Calculated properties

When TiO2 (anatase, I41/amd) is measured, the ionisation energy is 7.3 eV (valence band maximum relative to vacuum). According to GGA-PBE, the (10-11) surface of TiO2 [P6222] (3.9 Å film) has an IP of 7.4 eV.